Calculated properties

[RPBE-D3//r2SCAN+rVV10] GeH₂ on hydroxylated α-cristobalite SiO₂(101) with 4.9 Q3 silanols per nm², adsorbed without dissociation, 0.61/nm² (remark: the same calculation in r2SCAN+rVV10 missed its lab check; at best metastable, as a reacted form is lower in r2SCAN+rVV10): E_slab+ads − E_slab − E_ads,free = -0.67 eV
[optB88-vdW//rev-vdW-DF2] MoOCl₄ adsorbed on the Mo(110) surface precovered with 14.3 × 10^14 Zn atoms/cm², lateral cell area: 1.12 nm² (remark: the same calculation in rev-vdW-DF2 missed its lab check on clean surfaces): chemisorption or physisorption energy (negative if bound) = -2.62 eV